{"formula": "SnMgN₂(112̄0) surface", "sg": "No. 156", "case": "3.5 Å film", "xc": "DFT (PBE)", "mean nearest-neighbour distance [Å]": 1.969, "slab thickness between the outermost nuclei [Å]": 1.839, "closest atom–atom distance [Å]": 1.956}
{"formula": "SnTiSe₄", "sg": "No. 10", "xc": "r2SCAN meta-GGA", "electronic density of states near the Fermi level (within about 0.2 eV) [states/eV per atom]": 0.237}
{"formula": "H₄Pb₂CuO₄Cl₂", "sg": "No. 99", "xc": "DFT (PBEsol)", "maximum local spin moment [Bohr magnetons]": 0.603}
{"formula": "Au₄NiFe₃", "sg": "No. 10", "xc": "PET-OMat-S (machine-learned potential)", "Hill-averaged shear modulus GH [GPa]": 37.62, "Young's modulus (Voigt–Reuss–Hill average) [GPa]": 103.6, "frequency of the highest optical mode at Γ in the computed cell [cm-1]": 231.4}
{"formula": "Mo₂ZrO₈", "sg": "No. 164", "case": "two-dimensional crystal, 1 layer", "xc": "r²SCAN+rVV10", "ionization energy [eV]": 9.19}
{"formula": "ilmenite-type TiNiO₃", "case": "Ga_Ni, 1 in 8", "xc": "r2SCAN meta-GGA", "ΔE_sub [eV]": -0.67}
{"formula": "ordered In₀.₅Al₀.₅N(110) surface", "sg": "No. 122", "case": "10.0 Å film", "measured": "In0.5Al0.5N (alloy, wurtzite, P63mc): optical gap 2.56 eV (film, sputtered on sapphire, degenerate n-type 10^20-10^21 cm-3, Burstein-Moss shifted)", "xc": "HSE06 hybrid DFT", "theoretical band gap [eV]": 2.14}
{"formula": "LaAg₂Mg", "case": "(110) slab, about 10 Å thick (on the ordered crystal's own axes)", "xc": "RPBE", "electronic density of states near the Fermi level (within about 0.2 eV) [states/eV per atom]": 0.846}
{"formula": "Mo(110) surface", "case": "4.4 Å film", "measured": "Mo (bcc, Im-3m): mean surface energy 2.2 J/m²", "xc": "DFT (PBE)", "γ_surf [J/m²]": 2.71}
{"formula": "ordered W₀.₅Mo₀.₅STe", "sg": "No. 156", "case": "P_Te (next to 3 Mo), 1 in 8", "xc": "PBE+D3(BJ)", "a [Å]": 3.308, "cell parameter along the c axis [Å]": 12.63, "mean distance between the dopant and its 3 nearest neighbours [Å]": 2.436, "per-atom volume change ΔV/V0 [%]": -1.862}
{"formula": "ordered Sn₀.₂₅Si₀.₇₅C(112̄0) surface", "sg": "No. 156", "case": "6.4 Å film", "xc": "DFT-LDA", "remark": "doubtful: it includes the strain energy of another functional's geometry", "γ_surf [J/m²]": 2.36}
{"formula": "Al₂NiCo", "sg": "No. 4", "xc": "PET-OMat-S (machine-learned potential)", "mean atomic volume [Å³/atom]": 12.2}
{"formula": "ordered W₀.₅Mo₀.₅S₂", "sg": "No. 8", "case": "two-dimensional crystal, 2 layers", "xc": "DFT (PBE)", "remark": "doubtful", "EA [eV]": 4.12}
{"formula": "Al₃Ga₃P₂As₄", "sg": "No. 156", "case": "neutral V_Ga (site 1 of 3), 36-atom cell, from the pure elements", "xc": "DFT (PBE)", "remark": "doubtful: it includes the strain energy of another functional's geometry", "defect formation energy [eV]": 2.85}
{"formula": "AlZnPd", "case": "(110) slab, about 8 Å thick, with Hg for the outermost Zn", "xc": "revPBE", "electronic density of states near the Fermi level (within about 0.2 eV) [states/eV per atom]": 0.451}
{"formula": "Ba₂OS(112̄0) surface", "sg": "No. 156", "case": "9.2 Å film", "xc": "DFT (PBE)", "γ_surf [J/m²]": 0.17}